Computed values

1. InAs (F-43m) with Ge on 3.12% of the In sites (5.6×10²⁰ cm⁻³), periodic array of neutral dopants, at the undoped r2SCAN+rVV10 lattice, no spin-orbit coupling: HSE06 on r²SCAN geometries (remark: this method missed its lab check) computed carrier-induced bandgap shift at matched electron density (undoped host, uniform neutralising background) -0.036 eV